With rVV10, we obtain for Pd2GeO6 (C2/m) a cell volume per atom of 11.7 A^3/atom. Calculations on Li2YSbTeSe3 (Pm) with rMGGAC yield a harmonic mean of the directional hole effective masses of 0.361 m₀. With HSE06, we obtain for the W-Pt compound WPt8 (I4/mmm) (remark: without LO-TO splitting) an ω_max(Γ) of 188 cm⁻¹. Calculations on YLaRu2Sn2 (P4mm) with HSE06 yield a computed bandgap of 0.00 eV. Calculations on CsRbZnTe (cesium rubidium zinc telluride) (F-43m) with TASK yield an electron effective mass of 0.44 m₀. With r2SCAN, we obtain for TaMoN2 (P-6) an electrical resistivity at 300 K of 77.9 uOhm cm. Calculations on TiMoCu2Ge4 (P4mm) with r2SCAN-L (remark: doubtful: it includes the strain energy of another functional's geometry) yield a formation energy per atom of -0.13 eV atom⁻¹. Calculations on La2PdGe (lanthanum palladium germanide) (Amm2) with r2SCAN+SOC yield a cell volume per atom of 26.8 A^3/atom. Calculations on the Fe-Co compound Fe7Co (Im-3m) with LDA yield a magnetization M of 2.04 Bohr magnetons per atom. Calculations on CrAuSe4 (P2/m) with GAM yield a cell volume per atom of 25.1 A^3/atom. With r2SCAN, we obtain for MnReGa2Si2 (Imma) a formation energy per atom of -0.21 eV atom⁻¹. Calculations on GeBiO2I (I4mm) with HSE06 yield a computed direct band gap of 3.190 eV and a median photon energy of the optical transitions of 6.218 eV. With r2SCAN+D3(BJ)-ATM, we obtain for Cs2TlPO4 (Imm2) (remark: doubtful) a harmonic mean of the directional hole effective masses of 2.863 m₀. Calculations on the Mo-V compound Mo3V (Cmcm) with PBEsol yield a crystallographic density Dx of 9.556 g/cm³, an average nearest-neighbor distance of 2.653 Å, a lattice constant a of 8.704 Å, a cell length b of 8.756 Å, a lattice parameter c of 3.090 Å and a mean distance d_avg of the 14 nearest atoms from the Mo site of 2.854 Å. With r2SCAN, we obtain for the Hf-Au-Ni-Cu compound HfAuNiCu (Pmmm) a cell volume per atom of 15.1 A^3/atom. Calculations on the Sc-Co-In compound ScCo2In (Fm-3m) with PBEsol+SOC yield a density of electronic states g(E) within roughly 0.2 eV on either side of the Fermi level of 0.455 states/eV per atom. With r2SCAN, we obtain for Al4NP3 (Amm2) (at a pressure of 8 GPa) a cell volume per atom of 16.4 A^3/atom. Calculations on K2AuAs (potassium gold arsenide) (Cmcm) with r2SCAN yield a cell volume per atom of 29.5 A^3/atom. Calculations on the Ta-Rh-Al compound TaRh2Al (I4/mmm) with HSE06 yield a computed bandgap of 0.00 eV. Calculations on CuBi2VO6 (copper bismuth vanadium oxide) (C2/m) with optB88-vdW (remark: doubtful: it includes the strain energy of another functional's geometry) yield a formation energy per atom of -1.64 eV atom⁻¹. With optB86b-vdW, we obtain for PbB2S3F2 (P31m) (remark: doubtful) a harmonic mean of the directional hole effective masses of 0.553 m₀. Calculations on KNaC2N2 (C2/c) with LDA (remark: doubtful: it includes the strain energy of another functional's geometry) yield a formation energy per atom of -0.20 eV atom⁻¹. Calculations on Y3GaO6 (yttrium gallium oxide) (Cmc21) (at a pressure of 12 GPa) with r2SCAN yield a softest optical mode frequency at q = 0 (negative if unstable) of 96.39 cm⁻¹, a mean electronic dielectric constant ε∞ of 3.880 and a directionally averaged long-wavelength refractive index of 1.970. Calculations on Si5C2Ge3 (R3m) with r2SCAN+SOC yield a formation energy per atom of 0.34 eV atom⁻¹.